Computed values

Within HSE06, CaMgSi2Ge [Pm] is found to have a calculated E_g of 0.00 eV.

ordered KYSe0.5S1.5 [Cm, monoclinic] was studied in HSE06, where its calculated E_g equals 3.18 eV.

Within HSE06, Eu2Pd4AsP3 [Amm2] is found to have a calculated E_g of 0.00 eV.

CaAgZnSi2 [I-4m2, tetragonal] was studied in HISS, where its calculated E_g equals 0.00 eV.